DFT results

Crystal	Space group	Functional	Distance to the next valence band of its spin [eV]
RbCoTiSe3	P21/m	DFT (r2SCAN)	0.13